surface reaction WCl2* + H* ⟶ WCl* + HCl* on the W(110) slab / rev-vdW-DF2 (remark: this method missed its lab check; only an estimate, as no saddle converged) / activation energy relative to the separately adsorbed reactants: 2.76 eV
the reaction SiCH3* + H* → CH4* + Si* on Cu(111) / rev-vdW-DF2 (remark: this method missed its lab check; only an estimate, as no saddle converged) / activation energy relative to the separately adsorbed reactants: 2.00 eV
surface reaction CH3CH(C)NCHCNC(CH2)CH2* + O* ⟶ CH3CH(C)NCHCNC(CH)CH2* + OH* on the Ni(111) slab / r²SCAN+rVV10//rev-vdW-DF2 (remark: the same calculation in rev-vdW-DF2 missed its lab check; its magnetic state may differ from rev-vdW-DF2's) / activation energy relative to the separately adsorbed reactants: 1.52 eV
HI* + O* → OH* + I* on Mo(111) / optB88-vdW//rev-vdW-DF2 (remark: the same calculation in rev-vdW-DF2 missed its lab check) / activation energy relative to the separately adsorbed reactants: 0.23 eV
Langmuir–Hinshelwood step cyclo[CH(O)CH2CH2CHCHCH](a) + O(a) → cyclo[CH(O)CH2CHCHCHCH](a) + OH(a) over Rh(111) / optB88-vdW//rev-vdW-DF2 (remark: the same calculation in rev-vdW-DF2 missed its lab check) / activation energy relative to the separately adsorbed reactants: 1.32 eV
step in which adsorbed TiI4 and adsorbed AlCl2 react to give adsorbed AlCl2I and adsorbed TiI3 on Al-terminated Al3Ti(110) / r²SCAN+rVV10//rev-vdW-DF2 (remark: the same calculation in rev-vdW-DF2 missed its lab check; may include the slab's own magnetism) / activation energy relative to the separately adsorbed reactants: 0.23 eV
elementary step NH3* + F* ⟶ NH2* + HF* on F-precovered Ir(111) at 13.6 F per nm², surface cell area 1.03 nm² / r²SCAN+rVV10//rev-vdW-DF2 (remark: the same calculation in rev-vdW-DF2 missed its lab check on clean surfaces' barriers; only an estimate, as no saddle converged) / activation energy relative to the separately adsorbed reactants: 1.29 eV / transition-state destabilisation relative to the clean surface, both energies referenced to the gas (positive = less stable): -1.56 eV
IrSi(011) surface step from Si3H8* + Cl* to SiH3SiH2SiH2* + HCl* (terminating layer Si, crystal axes b < a < c) / RPBE//rev-vdW-DF2 (remark: only an estimate, as no saddle converged; further bonds break past the saddle) / activation energy relative to the separately adsorbed reactants: 0.57 eV
reaction MoCl* + H* → Mo* + HCl* on Mo/N-terminated β-Mo2N(001) / RPBE//rev-vdW-DF2 / activation energy relative to the separately adsorbed reactants: 2.95 eV
reaction Cu(CH3)* + H* → Cu* + CH4* on Al-terminated θ-CuAl2(001) / rev-vdW-DF2 (remark: this method missed its lab check; the saddle is only one stage's, and another may be higher; a lower minimum lies just before the saddle; DFT didn't follow the whole path) / activation energy relative to the separately adsorbed reactants: 0.72 eV
Ta(CH3O)2(NH)(a) + H(a) → Ta(CH3O)(NH)(a) + CH3OH(a) on an ε-TaN(10-11) slab terminated by N atoms / rev-vdW-DF2 (remark: this method missed its lab check; the saddle is only one stage's, and another may be higher; DFT didn't follow the whole path) / activation energy relative to the separately adsorbed reactants: 2.93 eV
surface reaction RuO3(OH)* + H* ⟶ RuO3* + H2O* on the Ru(0001) slab / rev-vdW-DF2 (remark: this method missed its lab check; a lower path, on which other bonds change too, may exist) / activation energy relative to the separately adsorbed reactants: 1.58 eV
reaction Co(Me-amd)* + H* → Co* + HMe-amd* on Co(0001), HMe-amd: N,N'-dimethylacetamidine, Me-amd: N,N'-dimethylacetamidinate / rev-vdW-DF2 (remark: this method missed its lab check; the saddle is only one stage's, and another may be higher; DFT didn't follow the whole path) / activation energy relative to the separately adsorbed reactants: 1.62 eV
formation of NH* and OH* from NH2* and O* on the Si-terminated (021) surface of C49-TiSi2 (lattice constants a < c < b) / RPBE//rev-vdW-DF2 / activation energy relative to the separately adsorbed reactants: 0.81 eV
reaction Al(CH3CH(CH2)CH3)* + H* → Al* + CH3CH(CH3)CH3* on Al-terminated γ-TiAl(110) / optB88-vdW//rev-vdW-DF2 (remark: the same calculation in rev-vdW-DF2 missed its lab check) / activation energy relative to the separately adsorbed reactants: 2.24 eV
reaction RhCl* + H* → Rh* + HCl* on Si-terminated MnP-type RhSi(011) (axes b < a < c) / optB88-vdW//rev-vdW-DF2 (remark: the same calculation in rev-vdW-DF2 missed its lab check) / activation energy relative to the separately adsorbed reactants: 1.43 eV